Computed values

[r2SCAN] Ba3Y2Si3O12 (Ia-3d): bulk modulus K = 120 GPa
[r2SCAN] CdIn2GeN4 (Pmn21): clamped-ion permittivity ε∞ computed with the r2SCAN functional = 7.19
[PBEsol] ZrGeO4 (I41/a): average surface energy γ_avg of the Wulff particle = 1.28 J/m2, largest {hkl} Wulff area fraction = 38 %, flatness of the equilibrium crystal shape = 1.29, Wulff shape elongation = 1, equilibrium morphology sphericity = 0.94, energy of formation of a 5 nm nanocrystal = -2.538 eV/atom
[r2SCAN] FeCo7Si16 (Fm-3m): net magnetization = 0.00 Bohr magnetons per atom
[r2SCAN] PbSi9O20 (I-4): atomic volume = 15.5 A^3/atom
[r2SCAN] CaAg5Al7 (Imm2): r.m.s. velocity on the Fermi surface = 8.26 10⁵ m/s, plasma energy along the a direction = 5.16 eV, intraband plasma frequency for b-axis polarisation = 4.69 eV, plasma frequency for light polarized along c = 4.49 eV
[r2SCAN] (001) ScZr2Ni2 surface (C2/m), spin-restricted: work function Φ = 3.77 eV
[r2SCAN+U] Ba2YFeO5 (P2_1/c): bulk modulus K = 79 GPa
[r2SCAN] Sc2BiSb (P4/mmm): bulk modulus K = 67 GPa
[r2SCAN] Ba4Ru3O10 (Cmce), (010) surface: energy of adsorption Ead of H bound to an anion = -0.71 eV
[r2SCAN] L12-ordered CrPt3: average surface energy γ_avg of the Wulff particle = 1.96 J/m2, flatness of the equilibrium crystal shape = 1, Wulff shape elongation = 1, equilibrium morphology sphericity = 0.93, energy of formation of a 5 nm nanocrystal = -0.100 eV/atom
[r2SCAN] Pd3AsP3Se2 (Pbcn): bulk modulus K = 89 GPa
[HSE06] In2As3P3 (R3m): calculated energy band gap = 0.00 eV
[r2SCAN] Sc10Zr5Ru10Ag9Si (I4): atomic volume = 17.6 A^3/atom
[G₀W₀@r2SCAN (with r2SCAN's spin-orbit coupling added)] AlGeAsO6 (Pmn2_1): calculated min. direct gap (G0W0, incl. SOC) = 4.19 eV, calculated G0W0+SOC direct–fundamental gap difference = 0.00 eV
[r2SCAN] RbCuAu4 (Cmmm): atomic volume = 20.9 A^3/atom
[r2SCAN] Mg4FeRh6P6 (Im-3m): shear modulus of elasticity = 88 GPa, Young modulus = 222 GPa
[HSE06] BeSi3O7 (Aem2): formation energy from the elements = -2.89 eV/atom
[r2SCAN+rVV10] Cs2ZnTe2 (P4_2/mcm): formation energy from the elements = -1.05 eV/atom
[r2SCAN] TmRhGa (Pnma): formation energy from the elements = -0.99 eV/atom
[r2SCAN+rVV10] SrBiMgSbO6 (R3): calculated energy band gap = 3.56 eV
[r2SCAN] Ba2AuAs (Fm-3m) (remark: with spin-orbit coupling): energy above the convex hull of competing phases = 36 meV per atom
[r2SCAN] full-Heusler Fe2TaAl (Fm-3m): shear modulus of elasticity = 164 GPa, Young modulus = 400 GPa
[r2SCAN] Zr3PbB5 (P-6m2): shear modulus of elasticity = 101 GPa, Young modulus = 239 GPa